Calculated properties

We ran r²SCAN on ScGa6Al in #123 and found that its magnitude of CQ(Al) is 4.49 MHz and its position of the highest-frequency peak in the aluminum NQR spectrum is 1.35 MHz.

We ran r2SCAN+rVV10 on CsCrSnS4 in #6 and found that its magnitude of CQ(Cr) is 1.96 MHz, its position of the highest-frequency peak in the chromium NQR spectrum is 1.00 MHz, its principal EFG component Vzz at the Sn site is -3.18 ×10²¹ V/m² and its asymmetry parameter of the electric field gradient at Sn is 0.33.

We ran r2SCAN+rVV10 on MgC20N2F28 in #2 and found that its magnitude of CQ(N) is 5.60 MHz and its position of the highest-frequency peak in the nitrogen NQR spectrum is 5.42 MHz.

We ran r²SCAN on LaNiRhGaP in #129 and found that its magnitude of CQ(Ga) is 16.0 MHz, its position of the highest-frequency peak in the gallium NQR spectrum is 8.02 MHz, its principal EFG component Vzz at the P site is -1.45 ×10²¹ V/m² and its asymmetry parameter of the electric field gradient at P is 0.00.